Calculated properties

DD-PBE0 on HSE06 geometries predicts that Cu on Ge's site in rutile GeO2 (P42/mnm) (charge 0, spin 3/2, about Cs symmetry, nucleus: Cu with 6 O at 1.90 to 1.98 Å, part of the defect and with the most spin) has an integrated spin magnetization in the atom's Voronoi volume of 1.130 electrons.
r²SCAN predicts that RhAl (CsCl prototype), Σ3 (111)[11̄0] symmetric tilt grain boundary, Cr on Rh site (Rh-site substitution at the loosest site, GB area per solute 0.61 nm²) (remark: not checked against measurements) has an energy change on moving the solute from a substitutional site in bulk RhAl to the segregation site of -0.46 eV.
rev-vdW-DF2 predicts that atomic H adsorbed on Al-terminated γ-TiAl(110) precovered with 7.3 Br per nm² (surface cell area 1.37 nm²) (remark: the surface itself rearranges; an adsorbed state may be short-lived; the layer has a lower arrangement that the search missed; may include a further rebuilding of the surface) has a net Bader charge of the adsorbate of -0.73 e, an adsorption-induced work function change of -0.01 eV and a largest harmonic frequency of the adsorbed species of 1295 cm^-1.
r²SCAN+rVV10 gives Ru adatom on monolayer WSe₂, biaxial tensile strain ε = 3%, single-adatom limit (remark: this method missed its lab check on metal adatoms) an Ead, free-atom reference (negative for exothermic adsorption) of -2.379 eV.
harmonic transition-state theory on rev-vdW-DF2 predicts that the reaction Rh(EtCp)* → Rh(cyclo[C(CHCH3)CHCHCHCH])* + H* on Rh(100) (remark: this method missed its lab check on barriers) has a log10 k_fwd (s⁻¹) at 200 °C of 5.9, a log10 k_fwd (s⁻¹) at 300 °C of 7.1 and a log10 k_fwd (s⁻¹) at 400 °C of 8.0.
r²SCAN+rVV10 gives the band of the C-C stretch of CH bonded to two C and Ru (the lower in wavenumber of 2 such; one mode per cell) at the reacting site after the step RuCp2 → Ru(C5H5)* + C5H5* on adsorbate-free W(110) (cell area 1.1 nm²) (remark: not checked against measurements; the product may have lower forms) an infrared band strength per cell for out-of-plane polarisation of 1.8 km/mol.
HSE06 gives a Ga dangling bond (backed by two As and one O) with added S near the interface of Al2O3 on cation-terminated In0.5Ga0.5As(001) (0.4 Å into the In0.5Ga0.5As from interface 1, the upper cation-terminated (001) face of In0.5Ga0.5As against Al2O3) (remark: one site in one model; shallow levels aren't counted; a lower structure may be missing; the passivant also bonds to other atoms) a thermodynamically stable charge state for EF at the In₀.₅Ga₀.₅As valence band maximum of 1 e and a stable defect charge state at EF = EC of In₀.₅Ga₀.₅As of -1 e.
r²SCAN ΔSCF gives a pair made of O substituting for N and Zn substituting for Al in wurtzite AlN (charge 0, atom: Zn with 3 N at 1.96 to 1.98 Å and 1 O at 2.25 Å, part of the defect) (remark: such values missed their lab check, which had only other elements) a ΔEB(Zn 2p) relative to Zn_Al (q = -1) of 1.13 eV, a Zn 2p initial-state CLS vs. Zn_Al (q = -1) of 1.05 eV and a final-state component of the Zn 2p CLS (vs. Zn_Al with q = -1) of 0.08 eV.